DFT results

| crystal | symmetry | system | functional | result |
|---|---|---|---|---|
| ordered In$_{0.8}$Ga$_{0.2}$As$_{0.6}$Sb$_{0.4}$ | R3m | (11$\bar{2}$0) biaxial strain, ε = +0.5% | r2SCAN+rVV10 | energy relative to the unstrained structure 0.378 meV atom⁻¹; average in-plane stress (tensile positive) 0.440 GPa |
| Pd$_2$Ta | Immm | (001) biaxial strain, ε = +3.6% | PET-OMat-S (machine-learned potential) | energy relative to the unstrained structure 39.47 meV atom⁻¹; average in-plane stress (tensile positive) 10.52 GPa |
| Cd4MgS4Se | R3m | +1.6% biaxial strain in the (11-20) plane | PBEsol | energy relative to the unstrained structure 3.479 meV atom⁻¹; average in-plane stress (tensile positive) 1.404 GPa |
| B2PSb | R3m | +1% uniaxial strain along [11-20] | SevenNet-l3i5+D3(BJ) (machine-learned potential) | energy relative to the unstrained structure 0.786 meV atom⁻¹; uniaxial stress (+ tensile, − compressive) 1.733 GPa |
| hexagonal WSi2 | P6222 | +1.6% uniaxial strain along [11-20] | r2SCAN | energy relative to the unstrained structure 4.178 meV atom⁻¹; uniaxial stress (+ tensile, − compressive) 6.168 GPa |
| In4P3As | P3m1 | +0.8% uniaxial strain along [0001] | r2SCAN | energy relative to the unstrained structure 0.606 meV atom⁻¹; uniaxial stress (+ tensile, − compressive) 0.918 GPa |
| Ta$_2$O$_5$ (ditantalum pentoxide) | Pmmn | (001) biaxial strain, ε = -2% | TM | energy relative to the unstrained structure 16.18 meV atom⁻¹; average in-plane stress (tensile positive) -8.899 GPa |
| AcH$_6$Rh | R$\bar{3}$m | (0001) biaxial strain, ε = -1% | r2SCAN | energy relative to the unstrained structure 0.931 meV atom⁻¹; average in-plane stress (tensile positive) -1.495 GPa |